{"formula": "added oxygen atom in amorphous Ta75Si25", "case": "in one cell, at the highest saddle of the easiest endless path, with nearby atoms Ta 2.02, Ta 2.10, Ta 2.19, Ta 2.57 Å away", "xc": "r²SCAN", "remark": "a learned potential made the glass", "imaginary vibrational frequency of O in the fixed host (lowest of three modes) [cm⁻¹]": 202, "middle of the three O normal-mode frequencies in a rigid host [1/cm]": 420, "highest of the three O vibrational frequencies with host atoms fixed [1/cm]": 528}